Simulation summary

At the r2SCAN level, the complex formed by a vacancy on the carbon sublattice and phosphorus on the carbon site (V_C–P_C) in 4H-SiC in P63mc, No. 186 (4H polytype, charge +1, Cs symmetry, atom: the defect's P, with 4 Si as neighbours) shows a largest principal self-force constant with all other atoms frozen of 24.9 eV/Å², an intermediate principal value of the onsite force-constant tensor Φ_ii (all other atoms clamped) of 22.9 eV/Å² and a lowest eigenvalue of the single-atom Hessian (all other atoms frozen) of 20.8 eV/Å². At the r2SCAN level, O on P's site next to interstitial H in zinc-blende GaP in F-43m (charge +2, Cs symmetry, atom: the defect's H, with 1 O as neighbours) shows a largest principal self-force constant with all other atoms frozen of 44.7 eV/Å², an intermediate principal value of the onsite force-constant tensor Φ_ii (all other atoms clamped) of 3.48 eV/Å², a lowest eigenvalue of the single-atom Hessian (all other atoms frozen) of 1.15 eV/Å² and a harmonic ZPE(H) − ZPE(D) of 88 meV. According to r2SCAN, the complex formed by zirconium on the gallium site and beryllium on the gallium site (Zr_Ga–Be_Ga) in β-Ga2O3 in C2/m, No. 12 (charge 0, at a 4-fold site of Ga and a 6-fold site of Ga, C1 symmetry, atom: the defect's Be, with 4 O as neighbours) has a largest principal self-force constant with all other atoms frozen of 15.7 eV/Å², an intermediate principal value of the onsite force-constant tensor Φ_ii (all other atoms clamped) of 10.8 eV/Å² and a lowest eigenvalue of the single-atom Hessian (all other atoms frozen) of 8.45 eV/Å². At the r2SCAN level, the complex formed by silicon on the hafnium site and nitrogen on the oxygen site (Si_Hf–N_O) in o-HfO2 in Pca21, No. 29 (charge -1, at a 4-fold site of O, C1 symmetry, atom: the defect's Si, with 3 O and 1 N as neighbours) (remark: the structure may be metastable in r2SCAN) shows a largest principal self-force constant with all other atoms frozen of 37.3 eV/Å², an intermediate principal value of the onsite force-constant tensor Φ_ii (all other atoms clamped) of 32.0 eV/Å² and a lowest eigenvalue of the single-atom Hessian (all other atoms frozen) of 26.3 eV/Å². At the r2SCAN level, the complex formed by the oxygen self-interstitial and silicon on the aluminum site (O_i–Si_Al) in sapphire (Al2O3) (charge +1, C1 symmetry, atom: the defect's O, with 1 O, 1 Si and 1 Al as neighbours) shows a largest principal self-force constant with all other atoms frozen of 50.2 eV/Å², an intermediate principal value of the onsite force-constant tensor Φ_ii (all other atoms clamped) of 24.3 eV/Å² and a lowest eigenvalue of the single-atom Hessian (all other atoms frozen) of 6.24 eV/Å². At the r2SCAN level, Mg on Ga's site next to Si on Ga's site in wurtzite GaN in P63mc (charge 0, C1 symmetry, atom: the defect's Si, with 4 N as neighbours) shows a largest principal self-force constant with all other atoms frozen of 33.6 eV/Å², an intermediate principal value of the onsite force-constant tensor Φ_ii (all other atoms clamped) of 29.0 eV/Å² and a lowest eigenvalue of the single-atom Hessian (all other atoms frozen) of 27.9 eV/Å². According to r2SCAN, the complex formed by silicon on the aluminum site and hafnium on the aluminum site (Si_Al–Hf_Al) in rhombohedral LaAlO3 (charge +2, C1 symmetry, atom: the defect's Si, with 6 O as neighbours) has a largest principal self-force constant with all other atoms frozen of 29.3 eV/Å², an intermediate principal value of the onsite force-constant tensor Φ_ii (all other atoms clamped) of 23.8 eV/Å² and a lowest eigenvalue of the single-atom Hessian (all other atoms frozen) of 23.0 eV/Å². According to r2SCAN, the complex formed by interstitial hydrogen and silicon on the indium site (H_i–Si_In) in zinc-blende InP in F-43m, No. 216 (charge 0, C3v symmetry, atom: the defect's H, with 1 Si as neighbours) has a largest principal self-force constant with all other atoms frozen of 13.2 eV/Å², an intermediate principal value of the onsite force-constant tensor Φ_ii (all other atoms clamped) of 2.94 eV/Å², a lowest eigenvalue of the single-atom Hessian (all other atoms frozen) of 2.94 eV/Å² and a harmonic ZPE(H) − ZPE(D) of 66 meV.